[HSE06] scheelite lutetium phosphate(001) surface, film thickness 13.7 Å: mean distance to the nearest neighbour = 1.666 Å, distance between the film's outermost nuclei = 12.75 Å, shortest distance between two atoms = 1.531 Å
[PBEsol] MgHf2S4 in C2/m: formation energy = -1.55 eV/atom
[optB86b-vdW] TiSnSe4 in P-1, point defect Hf_Sn, on 1 of 4 sublattice sites (remark: doubtful: it includes the strain energy of another functional's geometry): substitution energy = -3.07 eV
[LDA] PbSn5Se6 in C2/m, point defect Ar_i[0], 36-atom host supercell, chemical potentials taken from the elemental phases (remark: doubtful: it includes the strain energy of another functional's geometry): formation energy = 2.07 eV
[r2SCAN] Sc4AsBi3 in Cmmm: volume = 25.5 Å³/atom
[r²SCAN+rVV10] CoSn8 in P-62m (remark: doubtful: it includes the strain energy of another functional's geometry): formation energy = 0.13 eV/atom
[r²SCAN+D3(BJ)] Na2PtI6 in R-3, 2D sheet, 2 layers thick: cleavage energy = 0.23 J/m2
[vdW-DF-C09] La2Ni2Ga in P4/mbm, point defect Au_Ni, on 1 of 12 sublattice sites (remark: doubtful: it includes the strain energy of another functional's geometry): substitution energy = -0.47 eV